At the rev-vdW-DF2+U level, ErFe2Si2 (space group I4/mmm) (-2% (001) biaxial strain) (remark: doubtful) shows an electronic DOS in a window of about ±0.2 eV centered on the Fermi energy of 0.972 states/eV per atom.
According to r2SCAN+SOC, Al3BN2P2 (space group P3m1) has an electronic DOS in a window of about ±0.2 eV centered on the Fermi energy of 0.035 states/eV per atom.
At the r2SCAN meta-GGA level, CaNiLiGa (space group R3m) (at the lattice parameters of SrNiLiGa) shows an electronic DOS in a window of about ±0.2 eV centered on the Fermi energy of 0.635 states/eV per atom.
According to HSE06 hybrid DFT, Nb2ZnC (space group P6_3/mmc) (+1% (10-10) biaxial strain) has an electronic DOS in a window of about ±0.2 eV centered on the Fermi energy of 0.227 states/eV per atom, an elastic strain energy of 1.761 meV/atom and a mean in-plane stress σ∥ (positive = tensile) of 2.515 GPa.
According to r2SCAN meta-GGA, TaNi6Al (space group P4/mmm) has an electronic DOS in a window of about ±0.2 eV centered on the Fermi energy of 0.190 states/eV per atom.
At the r2SCAN+rVV10 level, TiNbMoZn (space group P4mm) shows an electronic DOS in a window of about ±0.2 eV centered on the Fermi energy of 0.819 states/eV per atom and an average Fermi velocity of 2.859 10⁵ m/s.
At the DFT (PBEsol) level, AuCu2Al (space group Pmmm) (at the lattice parameters of AuCu2Zn) shows an electronic DOS in a window of about ±0.2 eV centered on the Fermi energy of 0.297 states/eV per atom, an average Fermi velocity of 9.584 10⁵ m/s, a direction-averaged Drude plasma frequency of 7.900 eV and a directionally averaged resistivity–mean free path product of 8.411 10⁻¹⁶ Ω m².
At the DFT-LDA level, LaCo2Ge2 (space group I4/mmm) shows an electronic DOS in a window of about ±0.2 eV centered on the Fermi energy of 0.907 states/eV per atom.
At the HSE06 hybrid DFT level, Ti4AuSiC2 (space group P-6m2) shows an electronic DOS in a window of about ±0.2 eV centered on the Fermi energy of 0.386 states/eV per atom.
According to HSE06 hybrid DFT, WCo (space group Pmma) (+1.5% (001) biaxial strain, out-of-plane dimension fixed) has an electronic DOS in a window of about ±0.2 eV centered on the Fermi energy of 0.646 states/eV per atom, an average Fermi velocity of 4.951 10⁵ m/s, an elastic strain energy of 13.44 meV/atom and a mean in-plane stress σ∥ (positive = tensile) of 10.70 GPa.
According to DFT (PBEsol), Ag2BC2 (space group I4/mmm) (on the lattice of Mg2BC2) has an electronic DOS in a window of about ±0.2 eV centered on the Fermi energy of 0.561 states/eV per atom.
At the DFT (PBEsol) level, LaNi2In2B (space group P4/mmm) shows an electronic DOS in a window of about ±0.2 eV centered on the Fermi energy of 0.665 states/eV per atom, an isotropic shear modulus μ (Hill approximation) of 58.18 GPa, a Hill-averaged Young's modulus of 148.9 GPa, an elastic stiffness coefficient c11 of 207.7 GPa, an elastic stiffness coefficient c12 of 73.03 GPa and an elastic stiffness coefficient c13 of 75.35 GPa.
According to DFT (PBEsol), La2Rh3Zn (space group R-3m) has an electronic DOS in a window of about ±0.2 eV centered on the Fermi energy of 0.507 states/eV per atom, an isotropic shear modulus μ (Hill approximation) of 38.97 GPa, a Hill-averaged Young's modulus of 106.1 GPa, an elastic stiffness coefficient c11 of 189.2 GPa, an elastic stiffness coefficient c12 of 74.00 GPa and an elastic stiffness coefficient c13 of 102.0 GPa.
At the DFT (PBEsol) level, MoCu2 (space group C2/c) shows an electronic DOS in a window of about ±0.2 eV centered on the Fermi energy of 0.676 states/eV per atom, an isotropic shear modulus μ (Hill approximation) of 42.79 GPa, a Hill-averaged Young's modulus of 120.0 GPa, a direction-averaged Drude plasma frequency of 3.514 eV, a directionally averaged resistivity–mean free path product of 13.62 10⁻¹⁶ Ω m² and a Poisson's ratio from the Hill-averaged bulk and shear moduli of 0.402.
At the HSE12s+SOC level, Hf2TaVC4 (space group Cmmm) (at the lattice parameters of Hf2TaNbC4) (remark: doubtful: the cells may be in different spin or electronic states, so their differences needn't come from the stated change) shows an electronic DOS in a window of about ±0.2 eV centered on the Fermi energy of 0.202 states/eV per atom.
At the DFT-LDA level, La3SbAs2 (space group Immm) shows an electronic DOS in a window of about ±0.2 eV centered on the Fermi energy of 0.126 states/eV per atom.
According to DFT (PBEsol), TaNi6Sn (space group P4/mmm) (-2% biaxial strain in the (110) plane) has an electronic DOS in a window of about ±0.2 eV centered on the Fermi energy of 0.555 states/eV per atom, an elastic strain energy of 12.24 meV/atom and a mean in-plane stress σ∥ (positive = tensile) of -8.193 GPa.
According to DFT (PBEsol), Ba3LaO4 (space group C2/m) (-4.5% biaxial strain in the (001) plane) has an electronic DOS in a window of about ±0.2 eV centered on the Fermi energy of 0.220 states/eV per atom, an elastic strain energy of 43.34 meV/atom and a mean in-plane stress σ∥ (positive = tensile) of -8.417 GPa.
At the r2SCAN meta-GGA level, CaZnLaAg (space group P4mm) shows an electronic DOS in a window of about ±0.2 eV centered on the Fermi energy of 0.784 states/eV per atom, a direction-averaged Drude plasma frequency of 3.651 eV, a basal-plane Drude plasma energy ħω_p of 4.119 eV, an ωp ∥ c of 2.460 eV, a directionally averaged resistivity–mean free path product of 16.03 10⁻¹⁶ Ω m² and a product of resistivity and electron mean free path in the ab plane of 12.47 10⁻¹⁶ Ω m².
At the r2SCAN+rVV10 level, La2NiTe (space group R-3m) shows an electronic DOS in a window of about ±0.2 eV centered on the Fermi energy of 0.548 states/eV per atom and an average Fermi velocity of 2.740 10⁵ m/s.
At the DFT-LDA level, Cs2ZnF5 (space group P4/mmm) (-1% (001) biaxial strain) (remark: doubtful: the average over energy may be far from the value at the Fermi level itself, and can even change the other way) shows an electronic DOS in a window of about ±0.2 eV centered on the Fermi energy of 0.876 states/eV per atom.
At the r2SCAN meta-GGA level, Sn3PbSi (space group R3m) (at the lattice parameters of Sn3GeSi) shows an electronic DOS in a window of about ±0.2 eV centered on the Fermi energy of 0.067 states/eV per atom.
At the WC level, Ag3Al5 (space group P4mm) shows an electronic DOS in a window of about ±0.2 eV centered on the Fermi energy of 0.289 states/eV per atom.
At the r2SCAN meta-GGA level, Ta3V (space group Cmcm) shows an electronic DOS in a window of about ±0.2 eV centered on the Fermi energy of 1.435 states/eV per atom.
According to r2SCAN+rVV10+SOC, Zr2WV3 (space group R-3m) (at the lattice parameters of Zr2WMo3) has an electronic DOS in a window of about ±0.2 eV centered on the Fermi energy of 1.945 states/eV per atom.
According to HISS, VAu7 (space group Fm-3m) (at the lattice parameters of VRh7) has an electronic DOS in a window of about ±0.2 eV centered on the Fermi energy of 0.284 states/eV per atom, a spin polarization near the Fermi level of -5.86 % and a maximum local spin moment of 2.477 μB.
According to DFT (PBEsol), ScZrV2Bi2 (space group I4mm) has an electronic DOS in a window of about ±0.2 eV centered on the Fermi energy of 0.708 states/eV per atom, an isotropic shear modulus μ (Hill approximation) of 38.24 GPa, a Hill-averaged Young's modulus of 102.2 GPa, an elastic stiffness coefficient c11 of 128.7 GPa, an elastic stiffness coefficient c12 of 77.88 GPa and an elastic stiffness coefficient c13 of 90.27 GPa.
According to r2SCAN meta-GGA, MoZn2 (space group R-3m) has an electronic DOS in a window of about ±0.2 eV centered on the Fermi energy of 0.498 states/eV per atom, an average Fermi velocity of 5.128 10⁵ m/s, a direction-averaged Drude plasma frequency of 5.190 eV, a basal-plane Drude plasma energy ħω_p of 5.525 eV, an ωp ∥ c of 4.445 eV and a directionally averaged resistivity–mean free path product of 10.52 10⁻¹⁶ Ω m².
At the rSCAN level, ScTa5 (space group Cmmm) shows an electronic DOS in a window of about ±0.2 eV centered on the Fermi energy of 1.382 states/eV per atom.
At the HSE06 hybrid DFT level, TaV2SiC4 (space group P3m1) (-2% (10-10) biaxial strain) shows an electronic DOS in a window of about ±0.2 eV centered on the Fermi energy of 0.402 states/eV per atom, an elastic strain energy of 11.53 meV/atom and a mean in-plane stress σ∥ (positive = tensile) of -8.109 GPa.
According to r2SCAN meta-GGA, TaRhPt2 (space group P4/mmm) has an electronic DOS in a window of about ±0.2 eV centered on the Fermi energy of 0.233 states/eV per atom, an average Fermi velocity of 3.835 10⁵ m/s, a direction-averaged Drude plasma frequency of 2.804 eV, a basal-plane Drude plasma energy ħω_p of 2.643 eV, an ωp ∥ c of 3.100 eV and a directionally averaged resistivity–mean free path product of 36.90 10⁻¹⁶ Ω m².
At the WC level, NbZn (space group P4/mmm) shows an electronic DOS in a window of about ±0.2 eV centered on the Fermi energy of 0.471 states/eV per atom, an average Fermi velocity of 6.136 10⁵ m/s, a direction-averaged Drude plasma frequency of 5.929 eV, a basal-plane Drude plasma energy ħω_p of 6.813 eV, an ωp ∥ c of 3.554 eV and a directionally averaged resistivity–mean free path product of 9.494 10⁻¹⁶ Ω m².